| Formula | System | Theory | Remark | Common logarithm of the rate constant of the back reaction in s⁻¹ per site, at 300 °C and unit coverages |
|---|---|---|---|---|
| reaction MoO(acac)2(OH)* → MoO2(acac)2* + H* on Mo(111) | acac: acetylacetonate | harmonic transition-state theory on r2SCAN+rVV10//rev-vdW-DF2 | the same calculation in rev-vdW-DF2 missed its lab check on barriers; the barrier may be far too high, as the path may not begin at the reactant's lowest pose | -0.4 |
| CH$_3$CH$_2$I* → CH$_2$CH$_2$I* + H* step on the (111) facet of Rh precovered with 1.3 hfac per nm² | 1.57 nm² cell, hfac: hexafluoroacetylacetonate | harmonic transition-state theory on optB88-vdW//rev-vdW-DF2 | the same calculation in rev-vdW-DF2 missed its lab check on clean surfaces' barriers; an adsorbed state may be short-lived; further bonds break past the saddle | 8.3 |